Calculated properties

crystal & symmetry & system & functional & electron work function [eV] \\
\hline
tetragonal Sc$_4$Mg$_3$Ga & P4/mmm, No. 123 & (001) face, top layer Mg, then Sc & r²SCAN & 3.42 \\
cubic WFe$_4$Pt & F$\bar{4}$3m, No. 216 & (100) face, top layer Pt, then 2 Fe & r²SCAN & 4.77 \\